formula & system & method & remark & ⟨ECoN⟩ of Ge & average Ge bond length [Å] & mean Ge Bader charge [e] & average change in the vectors between bonded atoms far from any dopant [Å] \\
\hline
slab model of the monoclinic ZrO2 (111) surface (P21/c, free-standing, 6 cation layers) & clean surfaces, 1 substitutional Ge for Zr in a 49 Å² lateral cell, dopants in the second cation layer & r²SCAN+rVV10 & not checked against measurements & 5.5 & 1.911 & 2.51 & 0.02 \\